hydroxylated monoclinic HfO2 (-111) facet with 2.3 terminal OH and 2.3 μ-OH groups per nm², Ti atom (in C9H21O3Ti; bonded to 3 O, and to 2 O of the surface) of the adsorbed product of the step O-H* + Ti(OiPr)4 → O-Ti(OiPr)3* + iPrOH, adsorbed at a surface density of 0.76 × 10¹⁴ per cm²
functional: r²SCAN+rVV10
remark: the product may have lower forms
distance from Ti to its nearest bonded O neighbour: 1.80 Å
Ti-O bond length (max): 1.96 Å
minimum Ti–O bond distance to the substrate: 1.77 Å
maximum Ti–O bond distance to the substrate: 2.07 Å
z coordinate relative to the highest non-hydrogen atom of the slab without adsorbate: 0.7 Å

gaseous (cyclopentadienyl)trimethoxotitanium (TiCp(OMe)3), Ti atom (bonded to 3 O and 5 C), isolated, in vacuum
functional: r²SCAN+rVV10
distance from Ti to its nearest bonded O neighbour: 1.81 Å
Ti-O bond length (max): 1.83 Å
distance from Ti to its nearest bonded C neighbour: 2.38 Å
Ti-C bond length (max): 2.41 Å

hydroxylated anatase TiO2(001), with 4.7 terminal OH per nm², surface Ti atom (bonded to 5 O, and to O of the adsorbate; 1.6 Å below the adsorbate-free surface's top heavy atom) beside intact adsorbed iPrOH, coverage 0.78 per nm²
functional: r²SCAN+rVV10
remark: the real surface's full reconstruction is left out
distance from Ti to its nearest bonded O neighbour: 1.82 Å
Ti-O bond length (max): 1.99 Å
d(Ti–O_ads): 2.16 Å

bare RuAl(110), Ti atom (bonded to 4 O, and to Ru of the surface) of intact adsorbed Ti(OMe)4, coverage 1.00 per nm²
functional: r²SCAN+rVV10
distance from Ti to its nearest bonded O neighbour: 1.81 Å
Ti-O bond length (max): 2.07 Å
Ti(adsorbate)-Ru(surface) bond distance: 2.37 Å
z coordinate relative to the highest non-hydrogen atom of the slab without adsorbate: 2.0 Å